formula  space group  system  method  remark  result
Mg<sub>6</sub>STe<sub>3</sub>Se<sub>2</sub>  C2/m, no. 12  -  PET-OMat-S (machine-learned potential)  -  cell volume per atom 23.3 Å³ per atom
ScInMnSe<sub>3</sub> (110)  Cmcm, no. 63  film thickness 7.4 Å  DFT (PBEsol)  not the ground state  DOS within ~0.2 eV of E<sub>F</sub> 0.266 states/eV per atom; spin polarisation in the vicinity of the Fermi level -33.13 %; largest on-site spin moment 3.950 μB
Pb2CdO2I2  C2/m  -  DFT-LDA  doubtful: it includes the strain energy of another functional's geometry  ΔE<sub>f</sub> -1.21 eV/atom
Bi<sub>3</sub>SbSeTe<sub>5</sub>  R3m, no. 160  -  HSE06+D3(BJ)  -  theoretical largest gap near E<sub>F</sub> 0.531 eV; theoretical ε(lowest unoccupied) − ε(highest occupied) 0.531 eV